Computed values

Within DFT-r2SCAN, orthorhombic Sc1 Zn4 Zr1 (Immm) is found to have a field gradient Vzz (Sc) of -4.56 ×10²¹ V/m², a field gradient's asymmetry (Sc) of 0.23, a quadrupole coupling size (Sc) of 24.3 MHz, a highest NQR line (Sc) of 5.17 MHz, a field gradient Vzz (Zr) of -5.72 ×10²¹ V/m² and a field gradient's asymmetry (Zr) of 0.24.

Within DFT-r2SCAN, rhombohedral Ag2 Al1 Cu1 Y4 (R-3m) is found to have a plasma frequency of 3.49 eV, a rms Fermi velocity of 3.89 ×10⁵ m/s, a resistivity times mean free path of 17.1 ×10⁻¹⁶ Ω m², a lowest plasma frequency of 3.47 eV, a highest plasma frequency of 3.53 eV and a resistivity times mean free path along best axis of 17.1 ×10⁻¹⁶ Ω m².

orthorhombic Ba1 Ca2 O5 Pd1 (Immm) was studied in DFT-r2SCAN, where its plasma frequency equals 0.51 eV, its rms Fermi velocity equals 1.84 ×10⁵ m/s, its resistivity times mean free path equals 442 ×10⁻¹⁶ Ω m², its lowest plasma frequency equals 0.18 eV, its highest plasma frequency equals 0.82 eV and its resistivity times mean free path along best axis equals 194 ×10⁻¹⁶ Ω m².

Within DFT-r2SCAN, monoclinic C3 Ga3 Ti2 V4 (C2/c) is found to have a states at the Fermi level of 0.43 per eV per atom.

monoclinic Hf2 N2 O1 (P2<sub>1</sub>/c) was studied in r2SCAN shifted to the HSE06 gap, where its refractive index at 589 nm (at 6° from a) equals 2.64, its refractive index at 589 nm (along b) equals 2.76 and its refractive index at 589 nm (nearly perpendicular to the ab plane) equals 2.78.

Within r2SCAN+rVV10, cubic Cl12 Cs4 Pb1 Sn3 (Im-3m) is found to have a band centre from the valence band top (filled shells, Sn 5s) of -6.03 eV, an electrons per atom (filled shells, Sn 5p) of 1.4, an electrons per atom (filled shells, Cl 3p) of 5.6 and a band centre from the valence band top (filled shells, Cl 3p) of -4.22 eV.

trigonal NaCmF<sub>4</sub> (P3) was studied in DFT-r2SCAN, where its volume equals 13 Å³ per atom.

Within DFT-HSE06, monoclinic Co1 Rb3 Rh2 Se6 (C2/m) is found to have a theoretical band gap of 1.8 eV.

Within DFT-r2SCAN, orthorhombic Al1 In1 N2 (Pna2<sub>1</sub>) is found to have an electron effective mass of 0.23 electron masses.

Within r2SCAN+U, monoclinic F4 Fe3 O2 (C2/m) is found to have a shear modulus of 54.4 GPa, a Young's modulus of 144 GPa, a Poisson ratio of 0.33, a density of 4.47 g/cm³, a hydrostatic bulk modulus of 139 GPa and a universal anisotropy index of 1.5.

orthorhombic La1 Pd2 (Cmcm) was studied in DFT-r2SCAN, where its elastic constant (C11) equals 129 GPa, its elastic constant (C12) equals 87.4 GPa, its elastic constant (C13) equals 78.2 GPa, its elastic constant (C22) equals 130 GPa, its elastic constant (C23) equals 63.8 GPa and its elastic constant (C33) equals 154 GPa.

Within DFT-r2SCAN, monoclinic Al1 Ga3 Sr3 (C2/m) is found to have a permittivity at 633 nm (ε1) of 0.23 and a permittivity at 633 nm (ε2) of 18.

orthorhombic Ag1 Ba2 Ga3 (Fmmm) was studied in DFT-r2SCAN, where its shear modulus equals 19.7 GPa, its Young's modulus equals 50.6 GPa, its Poisson ratio equals 0.29, its density equals 5.60 g/cm³, its hydrostatic bulk modulus equals 39.2 GPa and its universal anisotropy index equals 0.04.

CrB-type NiB was studied in DFT-r2SCAN, where its unscreened plasma energy of free electrons equals 5.11 eV, its least unscreened plasma energy over polarisations equals 4.35 eV, its lowest plasmon equals 23.29 eV, its sunlight absorbed by an opaque piece equals 45 %, its daylight through a 10 nm film equals 23 % and its width of hyperbolic range equals 0.00 eV.

cubic Ba2 O6 Sn1 Y1 (Fm-3m) was studied in DFT-r2SCAN, where its permittivity at 633 nm (ε1) equals 2.4 and its permittivity at 633 nm (ε2) equals 0.18.

tetragonal Ga1 Ni3 (I4/mmm) was studied in DFT-r2SCAN, where its resistivity times mean free path along worst axis equals 9.13 ×10⁻¹⁶ Ω m² and its spin polarisation of current equals 50 %.